Computed values

compound & symmetry & system & theory & remark & result \\
\hline
monoclinic CaY3Ni8 & Cm & cobalt on the nickel site (site 3 of 4), 1 in 24 & HISS & - & D(E) averaged from about 0.4 eV below to about 0.4 eV above E_F 0.398 states/eV per atom; spin polarization near the Fermi level -18.25 %; net μ_spin per cell 5.521 Bohr magnetons; largest local magnetic moment (spin contribution) 1.772 Bohr magnetons \\
orthorhombic NbWRuCo5 & Pmm2 & neutral tungsten-on-niobium antisite, 32-atom cell & TM & - & D(E) averaged from about 0.4 eV below to about 0.4 eV above E_F 0.842 states/eV per atom \\
L12 TiPt3 & Pm-3m & In substituting for Pt, 16.7% In & DFT-LDA & doubtful: the average over energy may be far from the value at the Fermi level itself, and can even change the other way & D(E) averaged from about 0.4 eV below to about 0.4 eV above E_F 1.048 states/eV per atom \\
rhombohedral Sc4Ir2Au & R-3m & niobium on the scandium site (11-fold site), 1 in 16 & DFT (PBEsol) & - & D(E) averaged from about 0.4 eV below to about 0.4 eV above E_F 0.593 states/eV per atom \\
MoWIr2Rh6Ni6 & I-42m & - & HSE06 hybrid DFT & doubtful: the cell isn't fully relaxed & D(E) averaged from about 0.4 eV below to about 0.4 eV above E_F 0.505 states/eV per atom; spin polarization near the Fermi level -37.29 %; largest local magnetic moment (spin contribution) 1.087 Bohr magnetons; E_mix (ref. MoIrRh3Ni3 and WIrRh3Ni3, both P-4m2) -62.02 meV per atom \\
hexagonal LaCu4Ga6 & P-6m2 & neutral vacant gallium site (12-fold site), 33-atom cell & HSE06 hybrid DFT & - & D(E) averaged from about 0.4 eV below to about 0.4 eV above E_F 0.245 states/eV per atom \\
tetragonal Mg12In3Bi & P4/mmm & - & HSE06 hybrid DFT & doubtful & D(E) averaged from about 0.4 eV below to about 0.4 eV above E_F 0.327 states/eV per atom \\
CaAgZn4 & F-43m & Sr substituting for Ca, 1 in 4 & WC & - & D(E) averaged from about 0.4 eV below to about 0.4 eV above E_F 0.380 states/eV per atom \\
monoclinic NiCu5Al4 & Cm & - & TM & - & D(E) averaged from about 0.4 eV below to about 0.4 eV above E_F 0.323 states/eV per atom \\
rhombohedral PbSnRu2O6 & R3 & - & HSE06 hybrid DFT & - & D(E) averaged from about 0.4 eV below to about 0.4 eV above E_F 0.149 states/eV per atom; spin polarization near the Fermi level -98.28 %; largest local magnetic moment (spin contribution) 0.959 Bohr magnetons \\
hexagonal ScV2B6 & P6/mmm & neutral vacant vanadium site, 27-atom cell & DFT-LDA & - & D(E) averaged from about 0.4 eV below to about 0.4 eV above E_F 0.241 states/eV per atom \\
hexagonal Ca5Bi3 & P63/mcm & neutral vacant bismuth site, 32-atom cell & r²SCAN+SOC & - & D(E) averaged from about 0.4 eV below to about 0.4 eV above E_F 0.332 states/eV per atom \\
Ta3NbC2N2 & P-6m2 & neutral Ta-on-Nb antisite, 32-atom cell & r²SCAN+SOC & - & D(E) averaged from about 0.4 eV below to about 0.4 eV above E_F 0.492 states/eV per atom \\
Hf5Se4 & I4/m & - & HSE06 hybrid DFT & - & D(E) averaged from about 0.4 eV below to about 0.4 eV above E_F 0.382 states/eV per atom \\
Ti6Co5 & Cmmm & - & DFT (PBEsol) & - & D(E) averaged from about 0.4 eV below to about 0.4 eV above E_F 1.160 states/eV per atom \\
tetragonal Zr2Si & I4/mcm & lead on the silicon site, 1 in 8 & vdW-DF3-opt2 & - & D(E) averaged from about 0.4 eV below to about 0.4 eV above E_F 0.626 states/eV per atom \\
hexagonal NbS & P-6m2 & selenium on the sulfur site, 12.5% Se & GFN1-xTB (tight binding) & doubtful: the cells may differ in a second way, such as a distortion that only some of them made, so their differences needn't come from the stated change & D(E) averaged from about 0.4 eV below to about 0.4 eV above E_F 1.699 states/eV per atom \\
D019 MoCo3 & - & copper on the molybdenum site, 16.7% Cu & r2SCAN meta-GGA & - & D(E) averaged from about 0.4 eV below to about 0.4 eV above E_F 0.847 states/eV per atom; spin polarization near the Fermi level -28.06 %; net μ_spin per cell 12.8 Bohr magnetons; largest local magnetic moment (spin contribution) 1.220 Bohr magnetons \\
trigonal TiSn2S6 & P-31m & - & DFT-LDA & - & D(E) averaged from about 0.4 eV below to about 0.4 eV above E_F 0.295 states/eV per atom; maximum zone-centre phonon frequency ω_max of the modelled cell 338.9 1/cm \\
rhombohedral Zr3NbS8 & R-3m & - & v2-sregTM & - & D(E) averaged from about 0.4 eV below to about 0.4 eV above E_F 0.344 states/eV per atom \\
YAl6 & P4/nbm & neutral Y-on-Al antisite (5-fold site), 28-atom cell & DFT (PBEsol) & - & D(E) averaged from about 0.4 eV below to about 0.4 eV above E_F 0.394 states/eV per atom \\
tetragonal HfZrIr4Zn2 & P4/mmm & tantalum on the zirconium site, 1 in 4 & HSE06 hybrid DFT & doubtful & D(E) averaged from about 0.4 eV below to about 0.4 eV above E_F 0.264 states/eV per atom \\
monoclinic NaTi5Se8 & C2/m & neutral selenium self-interstitial, 28-atom cell & GFN1-xTB (tight binding) & - & D(E) averaged from about 0.4 eV below to about 0.4 eV above E_F 2.306 states/eV per atom \\
cubic MgZrPtPd & F-43m & - & r²SCAN+rVV10 & - & D(E) averaged from about 0.4 eV below to about 0.4 eV above E_F 0.562 states/eV per atom \\
monoclinic Mg2ZrAu2Ga2 & C2/m & - & DFT-LDA & - & D(E) averaged from about 0.4 eV below to about 0.4 eV above E_F 0.432 states/eV per atom \\
monoclinic HfTi5C3 & C2/m & neutral vacant titanium site (site 3 of 4), 36-atom cell & r2SCAN meta-GGA & - & D(E) averaged from about 0.4 eV below to about 0.4 eV above E_F 0.648 states/eV per atom \\
LaY2Ir7Cu2 & C2/m & - & BEEF-vdW & - & D(E) averaged from about 0.4 eV below to about 0.4 eV above E_F 0.730 states/eV per atom \\
orthorhombic WSnS3Se & Pmm2 & gallium on the tin site (next to 6 S), 12.5% Ga & rVV10 & - & D(E) averaged from about 0.4 eV below to about 0.4 eV above E_F 0.375 states/eV per atom \\
monoclinic Pt3S2Se2Te2 & Cm & neutral vacant tellurium site (site 2 of 2), 36-atom cell & HSEsol & - & D(E) averaged from about 0.4 eV below to about 0.4 eV above E_F 0.204 states/eV per atom \\
CdI2-type HfTe2 & - & germanium on the tellurium site, 1 in 18 & rev-vdW-DF2 & doubtful & D(E) averaged from about 0.4 eV below to about 0.4 eV above E_F 0.327 states/eV per atom \\
Ti2Mo2S5Se3 & P3m1 & neutral S vacancy (site 4 of 5), 36-atom cell & HSE06+D3(BJ) & - & D(E) averaged from about 0.4 eV below to about 0.4 eV above E_F 0.154 states/eV per atom \\
rhombohedral Ti2Ta2Ru3Cu & R3m & neutral vacant titanium site (next to 3 Cu and 5 Ru), 32-atom cell & DFT (PBEsol) & - & D(E) averaged from about 0.4 eV below to about 0.4 eV above E_F 0.549 states/eV per atom \\